First-principles data

With TPSS, we obtain for La2Mn2O3Se2 (I4/mmm) (no spin) (remark: doubtful: it includes the strain energy of another functional's geometry) an energy relative to the FM-initialized state of 1102 meV per Mn atom.
Calculations on MnB₄ (Immm) (AFM, alternating (110) planes) with DFT (PBE) (remark: doubtful: it includes the strain energy of another functional's geometry) yield an energy relative to the FM-initialized state of 72.19 meV per Mn atom.
Calculations on Zr3Mn3Bi2 (R32) (no spin) with AM05 (remark: doubtful: it includes the strain energy of another functional's geometry) yield an energy relative to the FM-initialized state of 117.0 meV per Mn atom.
Calculations on ZrMnSi (Pnma) (spin-unpolarized) with DFT (PBEsol) yield an energy relative to the FM-initialized state of 146.9 meV per Mn atom.
Calculations on antiperovskite Mn₃GaC (spin-unpolarized) with WC (remark: doubtful: it includes the strain energy of another functional's geometry) yield an energy relative to the FM-initialized state of 166.1 meV per Mn atom.
With DFT (PBE), we obtain for TaMnB₄ (P6₃mc) (spin-unpolarized) (remark: doubtful: it includes the strain energy of another functional's geometry) an energy relative to the FM-initialized state of 92.78 meV per Mn atom.
With revPBE, we obtain for MnWO₄ (Cmmm) (spin-unpolarized) (remark: doubtful: it includes the strain energy of another functional's geometry) an energy relative to the FM-initialized state of 1420 meV per Mn atom.
With r2SCAN meta-GGA, we obtain for C15 ZrMn₂ (spin-unpolarized) (remark: doubtful: it includes the strain energy of another functional's geometry) an energy relative to the FM-initialized state of 209.8 meV per Mn atom.
Calculations on K6MnTe4 (P63mc) (no spin) with DFT (PBEsol) yield an energy relative to the FM-initialized state of 2670 meV per Mn atom.
Calculations on HfFe6Ge6-type LuMn₆Sn₆ (AFM, alternating (0001) planes) with DFT (PBEsol) (remark: doubtful: it includes the strain energy of another functional's geometry) yield an energy relative to the FM-initialized state of 41.69 meV per Mn atom.
With DFT (PBEsol), we obtain for MnCdTe₂ (R3m) (spin-unpolarized) an energy relative to the FM-initialized state of 1524 meV per Mn atom.
Calculations on cubic Mn₃Ga (Fm-3m) (AFM, alternating (110) planes) with MS2 (remark: doubtful: it includes the strain energy of another functional's geometry) yield an energy relative to the FM-initialized state of 97.48 meV per Mn atom.
Calculations on CsMn₂P₂ (I4/mmm) (AFM, alternating (001) planes) with DFT-LDA (remark: doubtful: it includes the strain energy of another functional's geometry) yield an energy relative to the FM-initialized state of -5.56 meV per Mn atom.
With DFT (PBE), we obtain for MnPtAs (F-43m) (spin-unpolarized) (remark: doubtful: it includes the strain energy of another functional's geometry) an energy relative to the FM-initialized state of 1954 meV per Mn atom.
Calculations on Mn₆InSb (P-6m2) (AFM, alternating (0001) planes) with DFT-LDA (remark: doubtful: it includes the strain energy of another functional's geometry) yield an energy relative to the FM-initialized state of -17.09 meV per Mn atom.
With WC, we obtain for LiAgMn₂O₄ (P2/m) (spin-unpolarized) (remark: doubtful: it includes the strain energy of another functional's geometry) an energy relative to the FM-initialized state of 938.4 meV per Mn atom.
With PBEsol+U, we obtain for MnSbO₃ (C2/c) (AFM, alternating (100) planes) (remark: doubtful: it includes the strain energy of another functional's geometry) an energy relative to the FM-initialized state of 78.18 meV per Mn atom.
Calculations on Na₅MnO₅ (C2/c) (spin-unpolarized) with DFT (PBE) (remark: doubtful: it includes the strain energy of another functional's geometry) yield an energy relative to the FM-initialized state of 882.1 meV per Mn atom.
With r2SCAN meta-GGA, we obtain for MgMn₆Sn₆ (P6/mmm) (AFM, alternating (0001) planes) (remark: doubtful: it includes the strain energy of another functional's geometry) an energy relative to the FM-initialized state of 20.85 meV per Mn atom.
With r2SCAN+D3(BJ), we obtain for MnC₂O₆ (P2₁/c) (spin-unpolarized) an energy relative to the FM-initialized state of 2482 meV per Mn atom.
Calculations on SrMn₂As₂ (P-3m1) (spin-unpolarized) with r2SCAN meta-GGA (remark: doubtful: it includes the strain energy of another functional's geometry) yield an energy relative to the FM-initialized state of 968.9 meV per Mn atom.
With RPBE+U, we obtain for Mn₂PCl (P3m1) (spin-unpolarized) (remark: doubtful: it includes the strain energy of another functional's geometry) an energy relative to the FM-initialized state of 3080 meV per Mn atom.
Calculations on BiMn₂SbO₆ (R3) (AFM, alternating (0001) planes) with DFT (PBEsol) (remark: doubtful: it includes the strain energy of another functional's geometry) yield an energy relative to the FM-initialized state of 101.4 meV per Mn atom.
With DFT (PBEsol), we obtain for Cu3Au-type Pt₃Mn (AFM, alternating (110) planes) (remark: doubtful: it includes the strain energy of another functional's geometry) an energy relative to the FM-initialized state of 35.13 meV per Mn atom.
Calculations on Mn₂SeSO₈ (Amm2) (spin-unpolarized) with DFT (PBEsol) yield an energy relative to the FM-initialized state of 951.9 meV per Mn atom.
With DFT (PBE), we obtain for Mn₂Ta₂O₇ (Fd-3m) (spin-unpolarized) an energy relative to the FM-initialized state of 3185 meV per Mn atom.
Calculations on Mn₂P (P-62m) (spin-unpolarized) with DFT-LDA (remark: doubtful: it includes the strain energy of another functional's geometry) yield an energy relative to the FM-initialized state of -1.68 meV per Mn atom.
With DFT (PBE), we obtain for LaMnSi (P4/nmm) (spin-unpolarized) (remark: doubtful: it includes the strain energy of another functional's geometry) an energy relative to the FM-initialized state of 167.0 meV per Mn atom.
Calculations on Mn₂Sb (P4/nmm) (AFM, alternating (110) planes) with r2SCAN meta-GGA (remark: doubtful: it includes the strain energy of another functional's geometry) yield an energy relative to the FM-initialized state of -87.69 meV per Mn atom.
Calculations on CdMnSeTe (R3m) (no spin) with DFT (PBEsol) yield an energy relative to the FM-initialized state of 1548 meV per Mn atom.
Calculations on MnGa2S4 (I-4) (no spin) with AM05 (remark: doubtful: it includes the strain energy of another functional's geometry) yield an energy relative to the FM-initialized state of 1651 meV per Mn atom.
Calculations on L12 MnZn₃ (AFM, alternating (001) planes) with DFT (PBEsol) (remark: doubtful: it includes the strain energy of another functional's geometry) yield an energy relative to the FM-initialized state of -41.81 meV per Mn atom.